DFT results

crystal  space group  system  functional  remark  surface energy [J/m2]
rhombohedral ordered In0.4Ga0.6P(11-20) slab  R3m  d_slab = 7.9 Å  DFT-LDA  doubtful: it includes the strain energy of another functional's geometry  0.83